Simulation summary

Crystal & Symmetry & Functional & Remark & Energy of mixing from Ba3CaMg2 and Eu3CaMg2 in the P4/mmm structure [meV/atom] \\
\hline
BaEu₅Ca₂Mg₄ & I4/mmm, no. 139 & DFT-PBEsol & doubtful: the cell and its end members may not have kept one structure & 14.74 \\